DFT results

* BaN2Sn in #122: DFT (PBEsol) direction-averaged hole mass mh (harmonic mean) 1.248 m_0, shear modulus (VRH average) 32.38 GPa, Hill-averaged Young's modulus 86.44 GPa, c11 197.2 GPa, c12 68.11 GPa